First-principles data

## an NbOI2-type monolayer of NbOBr2, at +2% strain along the metal-oxygen chain axis with the other axis held, relaxed from a polar start
r2SCAN+rVV10 results
remark: this method missed its lab check
chain-axis polar displacement of the metal ions: 0.179 Å